First-principles data

Crystal & Symmetry & Case & Method & Remark & Result & observed \\
\hline
Mg2AsCl & P3m1 & +2.4% biaxial strain parallel to (0001) & PBE & - & ΔE vs. the undeformed cell 7.394 meV per atom; average in-plane stress (tensile positive) 2.202 GPa & - \\
Cd2SSe & P3m1 & -0.75% [0001] uniaxial strain & PBE & - & ΔE vs. the undeformed cell 0.354 meV per atom; uniaxial tensile stress (negative in compression) -0.435 GPa & - \\
ZrNbC2 & R-3m & -1.5% [0001] uniaxial strain & PET-MAD-S 1.6 (machine-learned potential) & - & volume per atom 12.0 A^3/atom & - \\
ZrPtNi2Si4 & Pm & - & r²SCAN & - & formation enthalpy -0.52 eV per atom & - \\
BaSc2Si2 & P4mm & - & WC & - & theoretical Eg 0.57 eV & - \\
cubic perovskite strontium hafnium oxide & - & - & PBE0@PBE & - & theoretical Eg 6.26 eV & band gap = 6.1 eV (cubic perovskite) \\
ZrAsBr & - & two-dimensional (2D) nanosheet & PBEsol & doubtful & E_vac − E_VBM 5.19 eV & - \\
NaMgHBr2 & Pmmm & - & r²SCAN & - & harmonic mean of the directional hole effective masses 1.208 m_e & - \\